Computed values

## Mn2Sb2O5 (P-3m1)
rev-vdW-DF2 results
ρ_calc: 5.856 g cm⁻³
average nearest-neighbor distance: 2.213 angstrom
unit cell dimension a: 3.349 angstrom
unit-cell edge length c: 12.65 angstrom
mean Mn-site bond distance (CN = 6): 2.253 angstrom

## cubic Li5Ta4O8 (F-43m, #216)
PBE results
ρ_calc: 9.071 g cm⁻³